Simulation summary

- BiInSe3 in Cmc21: r2SCAN+rVV10 (remark: elastically unstable) elastic constant (C11) 96.7 GPa, elastic constant (C12) 22.1 GPa, elastic constant (C13) 30.2 GPa, elastic constant (C22) 35.4 GPa, elastic constant (C23) 4.9 GPa, elastic constant (C33) 61.6 GPa
- SiBCNH3Cl5 in P21/m: r2SCAN+rVV10 (remark: elastically unstable) elastic constant (C11) 20.0 GPa, elastic constant (C12) 1.6 GPa, elastic constant (C13) 8.7 GPa, elastic constant (C22) 23.4 GPa, elastic constant (C23) 4.2 GPa, elastic constant (C33) 22.1 GPa